DFT results

Crystal  Space group  System  Functional  Remark  Result
tetragonal S$_{2}$Ti  I4$_{1}$/amd  -  DFT-PBEsol  doubtful  DOS within ~0.2 eV of E$_{F}$ 0.254 states/eV per atom
AlCTi$_{2}$ MAX phase  -  -  DFT-PBEsol  -  DOS within ~0.2 eV of E$_{F}$ 0.333 states/eV per atom
Heusler AlCu$_{2}$Zr  -  -  DFT-r2SCAN  -  DOS within ~0.2 eV of E$_{F}$ 0.287 states/eV per atom; average v$_{F}$ 7.768 10⁵ m/s; direction-averaged Drude plasma frequency 5.519 eV; direction-averaged ρλ 12.20 10⁻¹⁶ Ω m²
fluorite-type H$_{2}$La  Fm$\bar{3}$m  (001)-plane biaxial strain: +1%  DFT (LDA)  -  DOS within ~0.2 eV of E$_{F}$ 0.317 states/eV per atom; average v$_{F}$ 5.086 10⁵ m/s; strain energy E$_{s}$ 0.632 meV/atom; direction-averaged in-plane stress σ$_{ip}$ (positive for tension) 0.761 GPa